## entrance-channel complex of the gas-phase Sc(CH3O)2Cl + CH3OH → Sc(CH3O)3 + HCl protolysis, calculated as a singlet
ωB97X-D3(BJ) results
Sc-Cl distance (bond that the reaction breaks): 2.38 Å
Sc-Cl Mayer bond order (bond that the reaction breaks): 0.86
H-O distance (bond that the reaction breaks): 0.97 Å
H-O Mayer bond order (bond that the reaction breaks): 0.92
Sc-O distance (bond that the reaction forms): 2.21 Å
Sc-O Mayer bond order (bond that the reaction forms): 0.30

## an intermediate of the gas-phase ligand exchange ScCl3 + BBr3 → ScBrCl2 + BBr2Cl, singlet, with both the old and the new bonds, off the path
ωB97X-D3(BJ) results
Sc-Cl distance (bond that the reaction breaks): 2.73 Å
Sc-Cl Mayer bond order (bond that the reaction breaks): 0.33
B-Br distance (bond that the reaction breaks): 2.08 Å
B-Br Mayer bond order (bond that the reaction breaks): 0.91
Sc-Br distance (bond that the reaction forms): 2.67 Å
Sc-Br Mayer bond order (bond that the reaction forms): 0.52